DFT results

Within RPBE + harmonic transition-state theory on rescaled r2SCAN geometries and vibrations, an excess nitrogen atom in a-TaC (neglecting quantum-mechanical tunneling, mean for the set of cells) (remark: not checked against measurements; the glass itself settled at a site, which makes this unsure; a cell of the glass isn't fully settled; the settled glass's own saddles weren't calculated, which makes the barrier unsure; a most stable site has a host atom moved to another place, and a lower one may have been missed; the chain of hops may not join up in DFT; a site's energy may be too low, if the glass itself settled; an unconverged hop may be higher; for H in metallic glasses such barriers are mostly above the measured ones; a learned potential made the glass; may be off by several orders of magnitude) is found to have a log₁₀[D(25 °C)/(m²/s)] of -65.9, a log₁₀[D(100 °C)/(m²/s)] of -54.0 and a log₁₀[D(400 °C)/(m²/s)] of -33.0.
Within r2SCAN + harmonic transition-state theory, an excess fluorine atom in a-Ru₇₀Ta₃₀ (neglecting quantum-mechanical tunneling, mean for the set of cells) (remark: not checked against measurements; the glass itself settled at a site, which makes this unsure; a most stable site has a host atom moved to another place, and a lower one may have been missed; an unconverged hop may be higher; for H in metallic glasses such barriers are mostly above the measured ones; a learned potential made the glass; may be off by several orders of magnitude) is found to have a log₁₀[D(25 °C)/(m²/s)] of -40.9, a log₁₀[D(100 °C)/(m²/s)] of -34.0 and a log₁₀[D(400 °C)/(m²/s)] of -21.9.
Within RPBE + harmonic transition-state theory on rescaled r2SCAN geometries and vibrations, S migration by the interstitial mechanism in Ni2Si in Pnma (in the fastest direction, along [010]) (remark: not checked against measurements; the small cell strains the interstitial, raising its energy; the small cell strains the saddle, raising its energy; an unconverged hop may be higher; most of the impurity would be trapped at vacancies, so a measured diffusivity would be lower) is found to have a log10 diffusivity (m²/s, T = 100 °C) of -8.6, a log10 diffusivity (m²/s, T = 400 °C) of -7.8, a log10 diffusivity (m²/s, T = 800 °C) of -7.5, a diffusion Ea (local Arrhenius slope, 400 °C) of 0.12 eV and a base-10 logarithm of the Arrhenius prefactor for diffusion in m²/s at 400 °C of -6.9.
Within r2SCAN + harmonic transition-state theory, S interstitial migration in Pt in No. 225 (remark: not checked against measurements; run without spin, though r2SCAN would give the crystal moments; the small cell strains the interstitial, raising its energy; the small cell strains the saddle, raising its energy; most of the impurity would be trapped at vacancies, so a measured diffusivity would be lower) is found to have a log10 diffusivity (m²/s, T = 100 °C) of -19.2, a log10 diffusivity (m²/s, T = 400 °C) of -13.5, a log10 diffusivity (m²/s, T = 800 °C) of -10.9, a diffusion Ea (local Arrhenius slope, 400 °C) of 0.95 eV and a base-10 logarithm of the Arrhenius prefactor for diffusion in m²/s at 400 °C of -6.4.
Within RPBE + harmonic transition-state theory on rescaled r2SCAN geometries and vibrations, Cl interstitial migration in Si2 Ta1 in No. 180 (slowest axis ∥ [001]) (remark: not checked against measurements; one saddle of the network is mostly a move of host atoms, with an assumed prefactor; most of the impurity would be trapped at vacancies, so a measured diffusivity would be lower) is found to have a log10 diffusivity (m²/s, T = 100 °C) of -18.3, a log10 diffusivity (m²/s, T = 400 °C) of -13.4, a log10 diffusivity (m²/s, T = 800 °C) of -11.2, a diffusion Ea (local Arrhenius slope, 400 °C) of 0.81 eV and a base-10 logarithm of the Arrhenius prefactor for diffusion in m²/s at 400 °C of -7.4.
F interstitial migration in Al1 N1 Ti2 in No. 194 (slowest axis ∥ [001]) was studied in r2SCAN + harmonic transition-state theory (remark: not checked against measurements; one saddle of the network is mostly a move of host atoms, with an assumed prefactor), where its log10 diffusivity (m²/s, T = 100 °C) equals -76.5, its log10 diffusivity (m²/s, T = 400 °C) equals -44.8, its log10 diffusivity (m²/s, T = 800 °C) equals -30.1, its diffusion Ea (local Arrhenius slope, 400 °C) equals 5.27 eV and its base-10 logarithm of the Arrhenius prefactor for diffusion in m²/s at 400 °C equals -5.3.
F interstitial migration in N1 V1 in No. 187 (F displacing N from its site, fastest direction, diffusion almost isotropic) was studied in r2SCAN + harmonic transition-state theory (remark: not checked against measurements; a lower path may have been missed; most of the impurity would be trapped at vacancies, so a measured diffusivity would be lower), where its log10 diffusivity (m²/s, T = 100 °C) equals -60.0, its log10 diffusivity (m²/s, T = 400 °C) equals -35.7, its log10 diffusivity (m²/s, T = 800 °C) equals -24.5, its diffusion Ea (local Arrhenius slope, 400 °C) equals 4.03 eV and its base-10 logarithm of the Arrhenius prefactor for diffusion in m²/s at 400 °C equals -5.5.
Within RPBE + harmonic transition-state theory on rescaled r2SCAN geometries and vibrations, F migration by the interstitial mechanism in Os in P63/mmc (in the slowest direction, within the (001) plane) (remark: not checked against measurements; most of the impurity would be trapped at vacancies, so a measured diffusivity would be lower; reaching this path from the most stable site may cost more) is found to have a log10 diffusivity (m²/s, T = 100 °C) of -22.7, a log10 diffusivity (m²/s, T = 400 °C) of -15.4, a log10 diffusivity (m²/s, T = 800 °C) of -12.0, a diffusion Ea (local Arrhenius slope, 400 °C) of 1.21 eV and a base-10 logarithm of the Arrhenius prefactor for diffusion in m²/s at 400 °C of -6.3.
Within PBEsol + harmonic transition-state theory on rescaled r2SCAN geometries and vibrations, an excess helium atom in a-WN (neglecting quantum-mechanical tunneling, mean for the set of cells) (remark: not checked against measurements; for H in metallic glasses such barriers are mostly above the measured ones; a learned potential made the glass; may be off by several orders of magnitude) is found to have a log₁₀[D(25 °C)/(m²/s)] of -57.4, a log₁₀[D(100 °C)/(m²/s)] of -47.1 and a log₁₀[D(400 °C)/(m²/s)] of -29.0.
Within r2SCAN + harmonic transition-state theory, Ar migration by the interstitial mechanism in CoSi2 in Fm-3m (at rest Ar takes a site of Co and pushes that atom out) (remark: not checked against measurements; the small cell strains the saddle, raising its energy; one saddle of the network is mostly a move of host atoms, with an assumed prefactor; an unconverged hop may be higher; a lower path may have been missed) is found to have a log10 diffusivity (m²/s, T = 100 °C) of -48.0, a log10 diffusivity (m²/s, T = 400 °C) of -29.4, a log10 diffusivity (m²/s, T = 800 °C) of -20.9, a diffusion Ea (local Arrhenius slope, 400 °C) of 3.08 eV and a base-10 logarithm of the Arrhenius prefactor for diffusion in m²/s at 400 °C of -6.4.
He interstitial migration in Al3 Ni2 in No. 164 (direction of maximum diffusivity, which lies in the (001) plane) was studied in r2SCAN+rVV10 + harmonic transition-state theory on rescaled r2SCAN geometries and vibrations (remark: not checked against measurements), where its log10 diffusivity (m²/s, T = 100 °C) equals -37.9, its log10 diffusivity (m²/s, T = 400 °C) equals -23.2, its log10 diffusivity (m²/s, T = 800 °C) equals -16.4, its diffusion Ea (local Arrhenius slope, 400 °C) equals 2.44 eV and its base-10 logarithm of the Arrhenius prefactor for diffusion in m²/s at 400 °C equals -5.0.
Within r2SCAN+rVV10 + harmonic transition-state theory on rescaled r2SCAN geometries and vibrations, Ar interstitial migration in Si2 Zr1 in No. 63 (Ar on the Si site with that atom kicked out in the ground state, along the fastest diffusion direction, [100]) (remark: not checked against measurements; the small cell strains the saddle, raising its energy; one saddle of the network is mostly a move of host atoms, with an assumed prefactor; most of the impurity would be trapped at vacancies, so a measured diffusivity would be lower; reaching this path from the most stable site may cost more) is found to have a log10 diffusivity (m²/s, T = 100 °C) of -18.2, a log10 diffusivity (m²/s, T = 400 °C) of -13.2, a log10 diffusivity (m²/s, T = 800 °C) of -11.0, a diffusion Ea (local Arrhenius slope, 400 °C) of 0.82 eV and a base-10 logarithm of the Arrhenius prefactor for diffusion in m²/s at 400 °C of -7.1.
Within r2SCAN + harmonic transition-state theory, Ar migration by the interstitial mechanism in TiAl3 in I4/mmm (at rest Ar takes a site of Al and pushes that atom out, in the fastest direction, within the (001) plane) (remark: not checked against measurements; the lowest interstitial has a host atom off its site, which may take a high barrier to reach; in the undisturbed crystal it would dissolve less, bind to vacancies much more strongly and perhaps move faster; one saddle of the network is mostly a move of host atoms, with an assumed prefactor; most of the impurity would be trapped at vacancies, so a measured diffusivity would be lower; reaching this path from the most stable site may cost more) is found to have a log10 diffusivity (m²/s, T = 100 °C) of -25.7, a log10 diffusivity (m²/s, T = 400 °C) of -17.3, a log10 diffusivity (m²/s, T = 800 °C) of -13.4, a diffusion Ea (local Arrhenius slope, 400 °C) of 1.40 eV and a base-10 logarithm of the Arrhenius prefactor for diffusion in m²/s at 400 °C of -6.8.
an excess hydrogen atom in a-W₄N (neglecting quantum-mechanical tunneling, mean for the set of cells) was studied in r2SCAN + harmonic transition-state theory (remark: not checked against measurements; for H in metallic glasses such barriers are mostly above the measured ones; a learned potential made the glass; may be off by several orders of magnitude), where its log₁₀[D(25 °C)/(m²/s)] equals -23.1, its log₁₀[D(100 °C)/(m²/s)] equals -19.7 and its log₁₀[D(400 °C)/(m²/s)] equals -13.8.
an excess argon atom in a-Ta₂N (neglecting quantum-mechanical tunneling, mean for the set of cells) was studied in r2SCAN + harmonic transition-state theory (remark: not checked against measurements; the glass itself settled at a site, which makes this unsure; the chain of hops may not join up in DFT; mostly host atoms move at a saddle, so the prefactor is poor; a most stable site has a host atom moved to another place, and a lower one may have been missed; leaves out a cell with no converged saddle; for H in metallic glasses such barriers are mostly above the measured ones; a learned potential made the glass; may be off by several orders of magnitude), where its log₁₀[D(25 °C)/(m²/s)] equals -98.5, its log₁₀[D(100 °C)/(m²/s)] equals -80.1 and its log₁₀[D(400 °C)/(m²/s)] equals -47.5.
S interstitial migration in Si2 V1 in No. 180 (kick-out of Si by S, fastest direction, within the (001) plane) was studied in r2SCAN + harmonic transition-state theory (remark: not checked against measurements; an unconverged hop may be higher; most of the impurity would be trapped at vacancies, so a measured diffusivity would be lower; reaching this path from the most stable site may cost more), where its log10 diffusivity (m²/s, T = 100 °C) equals -15.4, its log10 diffusivity (m²/s, T = 400 °C) equals -11.5, its log10 diffusivity (m²/s, T = 800 °C) equals -9.7, its diffusion Ea (local Arrhenius slope, 400 °C) equals 0.64 eV and its base-10 logarithm of the Arrhenius prefactor for diffusion in m²/s at 400 °C equals -6.7.